Simulation summary

When Rh grown at 0.5 ML/s on Rh(100) held at 620 K is calculated with PBE, the terrace diffusion barrier Ed is 0.912 eV and the energy barrier for descending a step is 1.21 eV.
When Au on Pd(100) at −2% strain, at 380 K and 0.2 ML/s is calculated with VASP (PBE), the terrace diffusion barrier Ed is 0.552 eV, the energy barrier for descending a step is 0.488 eV, the decimal logarithm of the island density per square centimetre is 12.22, the exposed seed fraction at a nominal coverage of 1 ML is 1.00 % and the proportion of atoms entering the seed by place exchange is 0.0 %.
We ran PBE on homoepitaxial growth of Pd on Pd(100) strained by −2%, at 368 K and a flux of 0.001 ML s⁻¹ and found that its terrace diffusion barrier Ed is 0.703 eV.
When Pd on Rh(100), at 410 K and 0.5 ML/s is calculated with PBE, the terrace diffusion barrier Ed is 0.725 eV and the energy barrier for descending a step is 0.814 eV.